Compound	Space group	System	Theory	Remark	Result
chalcopyrite GaAs0.5P0.5	-	P_i	r2SCAN with HSE06 band edges	-	unpaired electron count at charge +1 0.00; unpaired electron count at charge 0 1; unpaired electron count at charge -1 0.00
bixbyite scandia	-	F_O–Mg_Sc complex	HSE06	-	charge-state transition level (0/+) referenced to the VBM 0.45 eV; charge-state transition level (0/+) under the CBM 5.25 eV
Ni0.333Zn2.667V2O8	Cmce	disordered solid solution	r2SCAN+U	-	energy of mixing 0.2 meV atom⁻¹; regular-solution interaction parameter 0.010 eV per shared site; net spin magnetization 0.00 μB per atom; mass per unit volume 4.91 g/cm^3; relative volume deviation from Vegard's law 0.0 %
BiNbO4	P-1	interstitial H, in the growth that favours it most	r2SCAN with HSE06 band edges	further charges may be stable	energy of defect formation with the Fermi level at the gap centre 0.27 eV